Calculated properties

According to r2SCAN+rVV10, the etch step HBr(g) → Br (on 2 La) + H (on 1 OH) (HBr splitting its H-Br bond, starting over La and O) on hydroxylated hexagonal La2O3(0001), with 10.0 OH per nm² (1.20 nm² supercell) (remark: not checked against measurements; other bonds change too; the surface has many forms, and lower ones may exist; the surface is metastable, as it has a lower form) has an energy change for the same dissociation from isolated reactants to the lowest-energy product found, in any bonding arrangement of -2.35 eV.
At the rev-vdW-DF2//r2SCAN+rVV10 level, the etch step HCl(g) → Cl (on 2 Zr) + H (on 1 O), with the surface's O-Zr formed (HCl splitting its H-Cl bond, starting over Zr and O) on bare monoclinic ZrO2(001) slab (1.07 nm² supercell) (remark: not checked against measurements; other bonds change too; the surface is metastable, as it has a lower form) shows an energy change for the same dissociation from isolated reactants to the lowest-energy product found, in any bonding arrangement of -2.41 eV.